Relaxed structures from a DFT study of Ag on Zn's site in ZnO (P63mc)

They can include metastable forms and reference structures, such as a clean host or a free molecule. Learned potentials proposed many of the starting structures, and made any amorphous part.

A periodic cell (AgO150Zn149, charge -1), relaxed in HSE06:
300
Lattice="16.2469 0 0 -8.1234 14.0702 0 0 0 15.663" pbc="T T T"
Zn 6.487 1.87 0.004
Zn 9.748 1.876 0
Zn 13.008 1.87 0.004
Zn -1.615 4.683 0.004
Zn 4.863 4.683 0.004
Zn 8.119 4.688 0.003
Zn 11.376 4.688 0.003
Zn -3.25 7.504 0
Zn -0.002 7.502 0.001
Zn 3.25 7.502 0.001
Zn 6.498 7.504 0
Zn 9.748 7.508 0.003
Zn -4.875 10.331 0.004
Zn -1.628 10.318 0.001
Zn 1.624 10.318 -0.001
Zn 4.876 10.318 0.001
Zn 8.123 10.331 0.004
Zn -0.002 13.134 0.001
Zn 3.25 13.134 0.001
O -0.238 2.013 1.874
O 3.487 2.014 1.874
O -6.499 12.859 1.874
O 6.548 1.876 1.983
O 9.748 1.878 1.984
O 12.948 1.876 1.983
O -1.65 4.733 1.983
O 1.624 4.705 1.979
O 4.898 4.733 1.983
O 8.126 4.692 1.987
O 11.369 4.692 1.987
O -3.252 7.503 1.984
O 0.002 7.512 1.987
O 3.246 7.513 1.987
O 6.5 7.503 1.984
O 9.748 7.5 1.987
O -4.85 10.276 1.983
O -1.617 10.316 1.987
O 1.624 10.318 1.985
O 4.865 10.316 1.987
O 8.098 10.276 1.983
O -3.237 13.125 1.979
O 0.005 13.126 1.987
O 3.243 13.126 1.987
O 6.485 13.125 1.979
Zn 4.896 0.939 2.603
Zn 8.138 0.931 2.614
Zn 11.358 0.931 2.614
Zn 14.6 0.939 2.603
Zn 6.49 3.747 2.597
Zn 13.005 3.747 2.597
Zn -0.012 3.771 2.603
Zn 3.261 3.771 2.603
Zn 9.748 3.751 2.606
Zn -1.627 6.582 2.613
Zn 1.624 6.568 2.609
Zn 4.875 6.582 2.613
Zn 8.122 6.566 2.606
Zn 11.373 6.566 2.606
Zn -3.237 9.371 2.614
Zn 0.003 9.382 2.613
Zn 3.245 9.382 2.613
Zn 6.485 9.371 2.614
Zn 9.748 9.389 2.596
Zn -4.865 12.175 2.603
Zn -1.624 12.193 2.609
Zn 1.624 12.189 2.613
Zn 4.872 12.193 2.609
Zn 8.113 12.175 2.603
Ag 1.625 0.94 2.676
O 4.888 0.938 4.598
O 8.131 0.933 4.602
O 11.364 0.933 4.602
O 14.607 0.938 4.598
O -0.008 3.764 4.598
O 3.256 3.764 4.598
O 6.501 3.753 4.592
O 9.747 3.751 4.596
O 12.994 3.753 4.592
O -1.626 6.575 4.602
O 1.624 6.568 4.598
O 4.874 6.575 4.602
O 8.122 6.566 4.596
O 11.373 6.566 4.596
O -3.242 9.375 4.602
O 0.002 9.381 4.6
O 3.246 9.381 4.6
O 6.49 9.375 4.602
O 9.747 9.377 4.592
O -4.868 12.181 4.598
O -1.624 12.193 4.598
O 1.624 12.191 4.6
O 4.872 12.193 4.598
O 8.116 12.181 4.598
O 1.624 0.938 4.974
Zn -0.027 1.891 5.242
Zn 3.275 1.891 5.242
Zn 6.505 1.878 5.215
Zn 9.748 1.878 5.223
Zn 12.99 1.878 5.215
Zn -1.63 4.695 5.215
Zn 1.624 4.682 5.215
Zn 4.878 4.695 5.215
Zn 8.123 4.69 5.214
Zn 11.372 4.69 5.214
Zn -3.252 7.503 5.223
Zn 0.001 7.504 5.221
Zn 3.247 7.504 5.221
Zn 6.5 7.503 5.223
Zn 9.748 7.504 5.214
Zn -4.873 10.311 5.215
Zn -1.624 10.319 5.221
Zn 1.624 10.318 5.225
Zn 4.872 10.319 5.221
Zn 8.121 10.311 5.215
Zn -6.5 13.101 5.242
Zn -3.257 13.136 5.215
Zn -0.001 13.13 5.221
Zn 3.249 13.13 5.221
Zn 6.505 13.136 5.215
O 6.511 1.878 7.204
O 9.748 1.879 7.209
O 12.984 1.877 7.204
O -1.633 4.7 7.204
O 1.624 4.697 7.207
O 4.881 4.7 7.204
O 8.125 4.691 7.203
O 11.37 4.691 7.203
O -3.252 7.502 7.209
O -0.001 7.508 7.208
O 3.249 7.508 7.208
O 6.501 7.502 7.209
O 9.747 7.501 7.203
O -4.87 10.306 7.204
O -1.622 10.316 7.208
O 1.624 10.318 7.211
O 4.87 10.316 7.208
O 8.118 10.306 7.204
O -3.244 13.128 7.207
O 0.003 13.13 7.208
O 3.245 13.13 7.208
O 6.492 13.128 7.207
O -0.039 1.898 7.251
O 3.287 1.898 7.251
O -6.499 13.088 7.251
Zn 1.624 0.938 7.741
Zn 4.888 0.935 7.834
Zn 8.127 0.936 7.83
Zn 11.368 0.936 7.83
Zn 14.607 0.935 7.834
Zn -0.005 3.766 7.834
Zn 3.253 3.766 7.834
Zn 6.499 3.752 7.823
Zn 9.748 3.754 7.83
Zn 12.996 3.752 7.823
Zn -1.626 6.57 7.83
Zn 1.624 6.569 7.827
Zn 4.874 6.57 7.83
Zn 8.125 6.565 7.83
Zn 11.37 6.565 7.83
Zn -3.247 9.377 7.83
Zn 0 9.38 7.835
Zn 3.248 9.38 7.835
Zn 6.495 9.377 7.83
Zn 9.748 9.379 7.824
Zn -4.865 12.183 7.834
Zn -1.622 12.192 7.827
Zn 1.624 12.193 7.835
Zn 4.87 12.192 7.827
Zn 8.113 12.183 7.834
O 1.624 0.938 9.77
O 4.886 0.935 9.82
O 8.127 0.936 9.816
O 11.368 0.936 9.816
O 14.609 0.935 9.82
O -0.004 3.764 9.82
O 3.252 3.764 9.82
O 6.503 3.755 9.81
O 9.748 3.753 9.817
O 12.992 3.755 9.81
O -1.626 6.57 9.816
O 1.624 6.575 9.812
O 4.874 6.57 9.816
O 8.124 6.566 9.816
O 11.371 6.566 9.816
O -3.247 9.377 9.816
O 0 9.381 9.82
O 3.248 9.381 9.82
O 6.495 9.377 9.816
O 9.747 9.375 9.81
O -4.866 12.185 9.82
O -1.617 12.189 9.812
O 1.624 12.193 9.82
O 4.865 12.189 9.812
O 8.114 12.185 9.82
Zn 0.007 1.871 10.403
Zn 3.241 1.871 10.403
Zn 6.503 1.88 10.437
Zn 9.747 1.877 10.443
Zn 12.992 1.88 10.437
Zn -1.631 4.692 10.437
Zn 1.624 4.697 10.432
Zn 4.879 4.692 10.437
Zn 8.123 4.69 10.443
Zn 11.372 4.69 10.443
Zn -3.251 7.503 10.443
Zn -0.001 7.504 10.443
Zn 3.249 7.504 10.443
Zn 6.499 7.503 10.443
Zn 9.748 7.503 10.443
Zn -4.876 10.312 10.437
Zn -1.626 10.318 10.443
Zn 1.624 10.318 10.446
Zn 4.874 10.318 10.443
Zn 8.124 10.312 10.437
Zn -6.499 13.141 10.403
Zn -3.244 13.129 10.432
Zn 0 13.132 10.443
Zn 3.249 13.132 10.443
Zn 6.492 13.129 10.432
O -0.002 1.877 12.394
O 3.25 1.877 12.394
O 6.506 1.881 12.418
O 9.748 1.877 12.427
O 12.989 1.881 12.418
O -1.634 4.694 12.418
O 1.624 4.7 12.41
O 4.882 4.694 12.418
O 8.124 4.691 12.427
O 11.371 4.691 12.427
O -3.251 7.504 12.427
O -0.001 7.505 12.427
O 3.249 7.505 12.427
O 6.499 7.504 12.427
O 9.748 7.503 12.427
O -4.875 10.309 12.418
O -1.625 10.317 12.427
O 1.624 10.318 12.431
O 4.873 10.317 12.427
O 8.123 10.309 12.418
O -6.499 13.131 12.394
O -3.241 13.127 12.41
O 0 13.132 12.427
O 3.248 13.132 12.427
O 6.49 13.127 12.41
Zn 1.624 0.938 13.025
Zn 4.873 0.937 13.024
Zn 14.622 0.937 13.024
Zn 0 3.752 13.024
Zn 3.248 3.752 13.024
Zn -4.875 12.195 13.024
Zn 8.123 12.195 13.024
Zn 8.121 0.939 13.054
Zn 11.374 0.939 13.054
Zn 6.497 3.751 13.056
Zn 9.748 3.752 13.055
Zn 12.998 3.751 13.056
Zn -1.626 6.564 13.054
Zn 1.624 6.565 13.056
Zn 4.874 6.564 13.054
Zn 8.123 6.566 13.055
Zn 11.372 6.566 13.055
Zn -3.252 9.381 13.054
Zn -0.002 9.379 13.055
Zn 3.25 9.379 13.055
Zn 6.5 9.381 13.054
Zn 9.747 9.381 13.056
Zn -1.627 12.195 13.056
Zn 1.624 12.195 13.055
Zn 4.875 12.195 13.056
O 1.624 0.938 15.003
O 4.89 0.926 14.996
O 8.125 0.937 15.036
O 11.37 0.937 15.036
O 14.606 0.926 14.996
O 0.002 3.772 14.996
O 3.246 3.772 14.996
O 6.496 3.751 15.038
O 9.748 3.753 15.038
O 12.999 3.751 15.038
O -1.626 6.568 15.036
O 1.624 6.572 15.038
O 4.874 6.568 15.036
O 8.124 6.565 15.038
O 11.371 6.565 15.038
O -3.248 9.379 15.036
O 0 9.38 15.039
O 3.249 9.38 15.039
O 6.497 9.379 15.036
O 9.747 9.382 15.038
O -4.856 12.186 14.996
O -1.62 12.191 15.038
O 1.624 12.194 15.039
O 4.868 12.191 15.038
O 8.104 12.186 14.996
Zn -0.007 1.879 15.631
Zn 3.255 1.879 15.631
Zn -6.499 13.125 15.631
Zn 1.624 4.682 15.654
Zn -3.257 13.136 15.654
Zn 6.505 13.136 15.654

A periodic cell (AgO150Zn149, charge +1, net moment 2 μB), relaxed in DD-r2SCAN (23.1% exact exchange):
300
Lattice="16.1289 0 0 -8.0644 13.968 0 0 0 15.5288" pbc="T T T"
O -0.151 2.037 1.948
O -6.377 12.817 1.946
O 3.272 1.89 1.96
O 6.434 1.857 1.967
O 9.662 1.865 1.961
O 12.871 1.878 1.962
O 4.825 4.645 1.967
O 8.049 4.648 1.963
O -1.655 4.707 1.959
O 1.608 4.682 1.969
O 11.273 4.656 1.961
O -3.236 7.444 1.957
O 6.445 7.436 1.961
O 9.668 7.435 1.961
O 0.001 7.461 1.964
O 3.235 7.46 1.964
O -4.815 10.181 1.959
O -1.603 10.24 1.964
O 8.061 10.207 1.962
O 1.625 10.251 1.962
O 4.853 10.255 1.964
O -3.207 13.021 1.969
O 0.013 13.04 1.964
O 3.243 13.044 1.964
O 6.491 13.06 1.975
Ag 1.481 0.855 2.458
Zn 4.882 0.886 2.606
Zn 8.063 0.93 2.583
Zn 11.267 0.935 2.584
Zn 14.452 0.949 2.593
Zn 6.447 3.723 2.588
Zn 9.667 3.726 2.581
Zn 12.887 3.742 2.582
Zn 3.208 3.786 2.606
Zn -0.038 3.86 2.615
Zn 4.836 6.518 2.583
Zn 8.06 6.509 2.581
Zn 11.285 6.516 2.579
Zn -1.621 6.556 2.589
Zn 1.618 6.555 2.587
Zn -3.197 9.287 2.589
Zn 0.016 9.322 2.582
Zn 3.238 9.325 2.58
Zn 6.442 9.29 2.584
Zn 9.684 9.29 2.582
Zn -4.742 12.005 2.615
Zn 8.048 12.041 2.592
Zn -1.579 12.093 2.586
Zn 1.629 12.11 2.58
Zn 4.854 12.115 2.579
O 4.851 12.114 4.549
O 1.598 0.924 4.577
O 4.83 0.922 4.559
O 8.057 0.931 4.552
O 11.287 0.934 4.553
O 14.515 0.937 4.554
O -0.002 3.75 4.573
O 3.214 3.723 4.559
O 6.439 3.718 4.556
O 9.67 3.723 4.552
O 12.903 3.728 4.554
O -1.61 6.529 4.559
O 1.617 6.525 4.556
O 4.834 6.513 4.552
O 8.059 6.514 4.552
O 11.29 6.519 4.552
O -3.216 9.31 4.559
O 0.008 9.318 4.552
O 3.233 9.318 4.55
O 6.451 9.308 4.553
O 9.68 9.312 4.554
O -4.819 12.092 4.572
O -1.606 12.107 4.556
O 1.621 12.11 4.55
O 8.069 12.103 4.554
Zn -0.053 1.908 5.192
Zn 3.259 1.882 5.188
Zn 6.455 1.861 5.183
Zn 9.672 1.863 5.173
Zn 12.888 1.87 5.178
Zn -1.632 4.677 5.189
Zn 1.613 4.678 5.199
Zn 4.839 4.661 5.184
Zn 8.058 4.653 5.172
Zn 11.282 4.656 5.169
Zn -3.23 7.448 5.178
Zn 6.449 7.445 5.173
Zn 9.673 7.443 5.169
Zn 0.003 7.46 5.176
Zn 3.23 7.46 5.174
Zn -4.831 10.217 5.188
Zn -1.603 10.242 5.176
Zn 1.621 10.248 5.171
Zn 4.843 10.25 5.171
Zn 8.063 10.227 5.178
Zn -6.439 12.97 5.191
Zn -3.208 13.027 5.198
Zn 0.011 13.036 5.174
Zn 3.233 13.038 5.171
Zn 6.455 13.039 5.181
O 0.006 1.863 7.141
O 3.214 1.856 7.138
O 6.441 1.859 7.149
O 9.674 1.861 7.142
O 12.907 1.863 7.145
O 4.83 4.65 7.149
O 8.058 4.653 7.14
O 11.287 4.655 7.138
O -3.228 7.449 7.145
O 6.448 7.448 7.142
O 9.674 7.448 7.138
O 0.002 7.451 7.144
O 3.228 7.452 7.143
O -1.611 10.245 7.144
O 1.617 10.246 7.14
O 4.843 10.248 7.14
O 8.066 10.247 7.144
O -6.449 13.043 7.14
O 0.002 13.038 7.142
O 3.232 13.039 7.14
O 6.46 13.043 7.146
O -1.613 4.656 7.153
O 1.614 4.655 7.16
O -4.84 10.244 7.153
O -3.227 13.039 7.16
Zn 1.609 0.93 7.79
Zn 4.835 0.931 7.78
Zn 8.063 0.931 7.764
Zn 11.288 0.932 7.76
Zn 14.513 0.933 7.774
Zn -0.003 3.73 7.777
Zn 3.223 3.722 7.78
Zn 6.449 3.724 7.767
Zn 9.673 3.725 7.758
Zn 12.896 3.727 7.764
Zn -1.612 6.524 7.763
Zn 1.615 6.527 7.767
Zn 4.837 6.518 7.764
Zn 8.062 6.516 7.758
Zn 11.287 6.517 7.758
Zn -3.221 9.311 7.763
Zn 0.005 9.316 7.76
Zn 3.23 9.316 7.759
Zn 6.451 9.31 7.76
Zn 9.675 9.306 7.763
Zn -4.836 12.101 7.777
Zn -1.605 12.104 7.767
Zn 1.618 12.108 7.759
Zn 4.842 12.108 7.761
Zn 8.064 12.103 7.773
O 4.827 0.935 9.747
O 8.059 0.932 9.733
O 11.29 0.932 9.73
O 14.52 0.935 9.741
O -0.001 3.72 9.744
O 3.223 3.714 9.747
O 6.447 3.723 9.735
O 9.673 3.724 9.728
O 12.9 3.725 9.731
O -1.611 6.521 9.731
O 1.614 6.52 9.734
O 4.836 6.515 9.733
O 8.062 6.516 9.728
O 11.288 6.518 9.727
O -3.224 9.313 9.731
O 0.003 9.315 9.729
O 3.229 9.314 9.729
O 6.452 9.312 9.73
O 9.675 9.31 9.731
O -4.844 12.108 9.744
O -1.612 12.107 9.734
O 1.616 12.108 9.729
O 4.843 12.109 9.73
O 8.069 12.108 9.741
O 1.61 0.93 9.752
Zn 9.675 1.863 10.345
Zn 12.899 1.865 10.348
Zn -1.62 4.66 10.345
Zn 8.062 4.655 10.347
Zn 11.285 4.657 10.345
Zn -3.229 7.449 10.343
Zn 6.451 7.448 10.345
Zn 9.675 7.445 10.345
Zn 0 7.454 10.347
Zn 3.227 7.454 10.348
Zn -4.839 10.236 10.344
Zn -1.61 10.242 10.347
Zn 1.616 10.246 10.345
Zn 4.84 10.245 10.347
Zn 8.064 10.239 10.348
Zn 0.004 13.037 10.348
Zn 3.228 13.038 10.347
Zn -0.002 1.863 10.374
Zn 3.22 1.86 10.383
Zn 6.451 1.862 10.353
Zn 1.612 4.662 10.351
Zn 4.838 4.656 10.353
Zn -6.452 13.035 10.374
Zn -3.222 13.034 10.35
Zn 6.451 13.037 10.352
O 6.446 1.86 12.326
O 9.673 1.863 12.316
O 12.899 1.865 12.32
O -1.62 4.661 12.314
O 1.613 4.662 12.322
O 4.834 4.653 12.326
O 8.059 4.653 12.318
O 11.284 4.655 12.315
O -3.23 7.448 12.312
O 6.449 7.446 12.316
O 9.674 7.446 12.315
O 0 7.453 12.316
O 3.228 7.453 12.319
O -4.839 10.235 12.314
O -1.61 10.243 12.316
O 1.616 10.246 12.316
O 4.842 10.247 12.318
O 8.064 10.239 12.319
O -3.22 13.035 12.322
O 0.003 13.037 12.319
O 3.23 13.038 12.318
O 6.453 13.038 12.324
O 0.001 1.863 12.351
O 3.211 1.855 12.363
O -6.451 13.038 12.351
Zn 4.844 0.923 12.937
Zn 8.065 0.93 12.933
Zn 11.284 0.932 12.93
Zn 14.501 0.93 12.935
Zn -0.007 3.744 12.923
Zn 3.221 3.735 12.937
Zn 6.45 3.725 12.935
Zn 9.673 3.725 12.931
Zn 12.897 3.73 12.931
Zn -1.615 6.525 12.927
Zn 1.613 6.529 12.933
Zn 4.837 6.52 12.933
Zn 8.062 6.516 12.931
Zn 11.288 6.518 12.93
Zn -3.221 9.308 12.927
Zn 0.004 9.315 12.932
Zn 3.228 9.316 12.932
Zn 6.449 9.307 12.93
Zn 9.678 9.305 12.931
Zn -4.826 12.091 12.923
Zn -1.604 12.101 12.933
Zn 1.617 12.106 12.932
Zn 4.837 12.105 12.937
Zn 8.055 12.094 12.934
Zn 1.598 0.923 12.973
O 4.831 0.922 14.92
O 8.058 0.93 14.906
O 11.281 0.932 14.902
O 14.501 0.934 14.913
O 3.213 3.724 14.92
O 6.442 3.72 14.91
O 9.67 3.724 14.903
O 12.899 3.73 14.904
O -0.007 3.756 14.897
O -1.611 6.531 14.897
O 1.615 6.53 14.906
O 4.834 6.514 14.906
O 8.06 6.513 14.903
O 11.288 6.518 14.901
O -3.214 9.308 14.897
O 0.009 9.318 14.903
O 3.232 9.318 14.904
O 6.448 9.304 14.902
O 9.679 9.306 14.903
O -4.815 12.084 14.896
O -1.602 12.103 14.906
O 1.621 12.109 14.904
O 4.846 12.111 14.911
O 8.059 12.092 14.912
O 1.585 0.915 14.99
Zn -0.05 1.91 15.486
Zn 3.227 1.864 15.463
Zn 6.454 1.861 15.519
Zn 9.671 1.864 15.517
Zn 12.881 1.872 15.517
Zn -1.63 4.678 15.518
Zn 1.604 4.678 15.521
Zn 4.838 4.66 15.519
Zn 8.06 4.654 15.519
Zn 11.281 4.658 15.519
Zn -3.229 7.448 15.515
Zn 6.449 7.443 15.517
Zn 9.674 7.441 15.519
Zn -0.001 7.459 15.518
Zn 3.229 7.46 15.519
Zn -4.829 10.218 15.518
Zn -1.606 10.238 15.518
Zn 1.619 10.247 15.519
Zn 4.843 10.246 15.52
Zn 8.062 10.22 15.517
Zn -6.436 12.97 15.486
Zn -3.212 13.019 15.521
Zn 0.01 13.035 15.519
Zn 3.229 13.04 15.52
Zn 6.454 13.038 15.523

A periodic cell (AgO150Zn149, net moment 1 μB), relaxed in DD-r2SCAN (23.1% exact exchange):
300
Lattice="16.1289 0 0 -8.0644 13.968 0 0 0 15.5288" pbc="T T T"
O -0.2 1.978 1.926
O 3.424 1.978 1.926
O -6.453 12.807 1.926
O 6.499 1.867 1.964
O 9.677 1.866 1.962
O 12.854 1.867 1.964
O -1.642 4.696 1.964
O 1.612 4.668 1.969
O 4.866 4.696 1.964
O 8.068 4.659 1.966
O 11.285 4.659 1.966
O -3.23 7.448 1.962
O 6.454 7.448 1.962
O 9.677 7.444 1.966
O 0 7.456 1.967
O 3.224 7.456 1.967
O -4.819 10.199 1.964
O -1.608 10.241 1.967
O 1.612 10.243 1.964
O 4.832 10.241 1.967
O 8.044 10.199 1.964
O -3.217 13.031 1.969
O 0.004 13.033 1.967
O 3.22 13.033 1.967
O 6.441 13.031 1.969
Ag 1.613 0.931 2.568
Zn 4.898 0.925 2.586
Zn 8.084 0.924 2.588
Zn 11.269 0.924 2.588
Zn 14.456 0.925 2.586
Zn 6.453 3.726 2.576
Zn 9.677 3.725 2.58
Zn 12.9 3.726 2.576
Zn -0.025 3.78 2.586
Zn 3.249 3.78 2.586
Zn -1.618 6.54 2.588
Zn 1.612 6.53 2.584
Zn 4.842 6.54 2.588
Zn 8.064 6.518 2.58
Zn 11.289 6.518 2.58
Zn -3.21 9.298 2.588
Zn 0.004 9.315 2.584
Zn 3.221 9.315 2.584
Zn 6.434 9.298 2.588
Zn 9.677 9.309 2.576
Zn -4.804 12.057 2.586
Zn -1.604 12.1 2.584
Zn 1.612 12.101 2.584
Zn 4.828 12.1 2.584
Zn 8.028 12.057 2.586
O 1.612 0.931 4.642
O 4.849 0.927 4.561
O 8.069 0.927 4.561
O 11.284 0.927 4.561
O 14.504 0.927 4.561
O -0.002 3.737 4.561
O 3.226 3.737 4.561
O 6.45 3.724 4.554
O 9.677 3.724 4.554
O 12.903 3.724 4.554
O -1.613 6.525 4.561
O 1.612 6.522 4.557
O 4.837 6.525 4.561
O 8.063 6.519 4.554
O 11.291 6.519 4.554
O -3.22 9.31 4.561
O 0.001 9.313 4.556
O 3.223 9.313 4.556
O 6.445 9.31 4.561
O 9.677 9.313 4.554
O -4.83 12.099 4.561
O -1.61 12.104 4.557
O 1.612 12.103 4.556
O 4.835 12.104 4.557
O 8.054 12.099 4.561
Zn -0.047 1.889 5.18
Zn 3.272 1.89 5.18
Zn 6.463 1.865 5.174
Zn 9.677 1.865 5.176
Zn 12.89 1.865 5.174
Zn -1.622 4.665 5.174
Zn 1.612 4.664 5.178
Zn 4.847 4.666 5.174
Zn 8.065 4.657 5.167
Zn 11.289 4.657 5.167
Zn -3.229 7.448 5.176
Zn 6.453 7.448 5.176
Zn 9.677 7.449 5.167
Zn 0.001 7.453 5.175
Zn 3.224 7.453 5.175
Zn -4.835 10.231 5.174
Zn -1.61 10.243 5.175
Zn 1.612 10.243 5.175
Zn 4.834 10.243 5.175
Zn 8.06 10.231 5.174
Zn -6.452 12.983 5.18
Zn -3.22 13.033 5.178
Zn 0.002 13.034 5.175
Zn 3.223 13.034 5.175
Zn 6.444 13.033 5.178
O -0.001 1.863 7.142
O 3.226 1.863 7.142
O 6.451 1.863 7.145
O 9.677 1.863 7.146
O 12.903 1.863 7.145
O -1.614 4.656 7.145
O 1.612 4.656 7.149
O 4.838 4.656 7.145
O 8.064 4.656 7.139
O 11.289 4.656 7.139
O -3.227 7.449 7.146
O 6.452 7.449 7.146
O 9.677 7.449 7.139
O 0 7.45 7.145
O 3.225 7.45 7.145
O -4.84 10.243 7.145
O -1.613 10.243 7.145
O 1.612 10.243 7.146
O 4.837 10.243 7.145
O 8.064 10.243 7.145
O -6.452 13.036 7.142
O -3.227 13.037 7.149
O 0 13.036 7.145
O 3.225 13.036 7.145
O 6.451 13.037 7.149
Zn 1.612 0.931 7.762
Zn 4.841 0.931 7.766
Zn 8.065 0.931 7.761
Zn 11.289 0.931 7.761
Zn 14.513 0.931 7.766
Zn -0.002 3.727 7.766
Zn 3.226 3.727 7.766
Zn 6.453 3.726 7.759
Zn 9.677 3.727 7.759
Zn 12.9 3.726 7.759
Zn -1.613 6.52 7.761
Zn 1.612 6.521 7.762
Zn 4.838 6.52 7.761
Zn 8.066 6.517 7.759
Zn 11.288 6.517 7.759
Zn -3.225 9.312 7.761
Zn 0 9.312 7.763
Zn 3.225 9.312 7.763
Zn 6.45 9.312 7.761
Zn 9.677 9.309 7.759
Zn -4.838 12.104 7.766
Zn -1.612 12.105 7.762
Zn 1.612 12.105 7.763
Zn 4.836 12.105 7.762
Zn 8.062 12.104 7.766
O 1.612 0.931 9.73
O 4.835 0.933 9.735
O 8.064 0.931 9.731
O 11.29 0.931 9.73
O 14.518 0.933 9.734
O -0.001 3.721 9.734
O 3.225 3.721 9.734
O 6.452 3.726 9.728
O 9.677 3.726 9.729
O 12.901 3.726 9.728
O -1.613 6.519 9.73
O 1.612 6.519 9.731
O 4.837 6.519 9.731
O 8.064 6.518 9.729
O 11.289 6.518 9.729
O -3.226 9.313 9.731
O 0 9.312 9.732
O 3.225 9.312 9.732
O 6.45 9.313 9.731
O 9.677 9.311 9.728
O -4.843 12.107 9.734
O -1.613 12.105 9.731
O 1.612 12.105 9.732
O 4.837 12.105 9.73
O 8.067 12.107 9.734
Zn 6.452 1.864 10.346
Zn 9.677 1.863 10.346
Zn 12.901 1.864 10.346
Zn -1.616 4.656 10.346
Zn 1.612 4.658 10.345
Zn 4.84 4.656 10.346
Zn 8.064 4.656 10.348
Zn 11.289 4.656 10.348
Zn -3.227 7.449 10.346
Zn -0.001 7.45 10.349
Zn 3.225 7.45 10.349
Zn 6.452 7.449 10.346
Zn 9.677 7.449 10.348
Zn -4.84 10.241 10.346
Zn -1.613 10.243 10.349
Zn 4.838 10.243 10.349
Zn 8.065 10.241 10.346
Zn -3.225 13.036 10.345
Zn -0.001 13.037 10.349
Zn 3.225 13.037 10.349
Zn 6.449 13.036 10.345
Zn 0.003 1.861 10.359
Zn 3.222 1.861 10.359
Zn 1.612 10.243 10.35
Zn -6.452 13.041 10.359
O 0.005 1.859 12.331
O 3.219 1.859 12.331
O 6.453 1.864 12.314
O 9.677 1.864 12.316
O 12.9 1.864 12.314
O -1.616 4.657 12.314
O 1.612 4.66 12.313
O 4.841 4.657 12.314
O 8.064 4.656 12.318
O 11.289 4.656 12.318
O -3.227 7.449 12.316
O 6.452 7.449 12.316
O 9.677 7.449 12.318
O 0 7.45 12.318
O 3.225 7.45 12.318
O -4.84 10.241 12.314
O -1.613 10.243 12.318
O 1.612 10.243 12.32
O 4.838 10.243 12.318
O 8.064 10.241 12.314
O -6.452 13.044 12.331
O -3.223 13.035 12.313
O -0.001 13.037 12.318
O 3.225 13.037 12.318
O 6.448 13.035 12.313
Zn 4.843 0.929 12.929
Zn 8.065 0.932 12.934
Zn 11.289 0.932 12.933
Zn 14.51 0.929 12.929
Zn -0.001 3.731 12.929
Zn 3.225 3.731 12.929
Zn 6.451 3.725 12.937
Zn 9.677 3.725 12.935
Zn 12.902 3.725 12.937
Zn -1.614 6.519 12.933
Zn 1.612 6.52 12.938
Zn 4.839 6.519 12.934
Zn 8.064 6.518 12.935
Zn 11.289 6.518 12.935
Zn -3.226 9.311 12.934
Zn -0.001 9.312 12.936
Zn 3.225 9.312 12.936
Zn 6.451 9.311 12.934
Zn 9.677 9.311 12.937
Zn -4.835 12.103 12.929
Zn -1.612 12.105 12.938
Zn 1.612 12.106 12.936
Zn 4.837 12.105 12.938
Zn 8.059 12.103 12.929
Zn 1.612 0.931 12.973
O 4.852 0.924 14.894
O 8.068 0.929 14.902
O 11.286 0.929 14.902
O 14.501 0.924 14.894
O -0.001 3.741 14.894
O 3.226 3.741 14.894
O 6.451 3.725 14.906
O 9.677 3.726 14.905
O 12.903 3.725 14.906
O -1.614 6.523 14.902
O 1.612 6.523 14.908
O 4.838 6.523 14.902
O 8.064 6.518 14.905
O 11.289 6.518 14.905
O -3.223 9.31 14.902
O 0 9.312 14.906
O 3.224 9.313 14.906
O 6.447 9.31 14.902
O 9.677 9.312 14.906
O -4.826 12.097 14.894
O -1.61 12.104 14.908
O 1.612 12.105 14.906
O 4.834 12.104 14.908
O 8.05 12.097 14.894
O 1.612 0.931 14.961
Zn -0.031 1.88 15.514
Zn 3.255 1.88 15.514
Zn 6.457 1.862 15.525
Zn 9.677 1.863 15.521
Zn 12.897 1.862 15.525
Zn -1.616 4.661 15.525
Zn 1.612 4.659 15.524
Zn 4.841 4.661 15.525
Zn 8.064 4.656 15.524
Zn 11.289 4.656 15.524
Zn -3.227 7.449 15.521
Zn 6.452 7.449 15.521
Zn 9.677 7.45 15.524
Zn -0.002 7.45 15.523
Zn 3.227 7.45 15.523
Zn -4.836 10.238 15.525
Zn -1.614 10.242 15.523
Zn 1.612 10.243 15.521
Zn 4.838 10.242 15.523
Zn 8.06 10.238 15.525
Zn -6.452 13.002 15.514
Zn -3.224 13.036 15.524
Zn 0.001 13.038 15.523
Zn 3.224 13.038 15.523
Zn 6.449 13.036 15.524
